DFT results

1. SnPb7Se8 (P-1, No. 2), neutral Sn_Se center (site 4 of 4), relative to the pure elements, supercell of 32 atoms: OFR2 (remark: doubtful: it includes the strain energy of another functional's geometry) formation energy E_f 2.54 eV
2. Cu9YMg2 (C2/m, No. 12), neutral Cu_Mg center, relative to the pure elements, supercell of 36 atoms: r2SCAN+SOC (remark: doubtful: it includes the strain energy of another functional's geometry) formation energy E_f 0.87 eV
3. AlCr2VB4 (Pmmm, No. 47), neutral v_Al center, relative to the pure elements, supercell of 32 atoms: GGA-PBEsol formation energy E_f 3.36 eV
4. beta-RbSiH3, neutral V_H center (site 1 of 2), relative to the pure elements, supercell of 30 atoms: DFT-LDA (remark: doubtful: it includes the strain energy of another functional's geometry) formation energy E_f 1.48 eV